Calculated properties

IGZO [#10], tungsten-vacancy pair (W_In–V_Ga), Ga and Zn ordered in rows, charge +2, spin 1, on the In site with 6 O at a mean 2.19 Å, about C1 symmetry by r²SCAN on HSE06 geometries => net spin on all the Ga atoms -0.02 electrons, net spin on all the In atoms 0.00 electrons, net spin on all the O atoms 1.93 electrons, net spin on all the W atoms 0.00 electrons, net spin on all the Zn atoms 0.10 electrons
monoclinic gallium oxide, nickel at the gallium position (Ni_Ga), charge -1, spin 1, on the Ga site with 6 O at a mean 2.00 Å, about Cs symmetry by PBEsol on HSE06 geometries => net spin on all the Ga atoms 0.03 electrons, net spin on all the Ni atoms 1.57 electrons, net spin on all the O atoms 0.40 electrons
hexagonal gallium nitride, nitrogen on the gallium site (N_Ga), q = +1, S = 1/2, approximately C_3v symmetry by DD-PBE0 on HSE06 geometries => net spin on all the Ga atoms 0.08 electrons, net spin on all the N atoms 0.92 electrons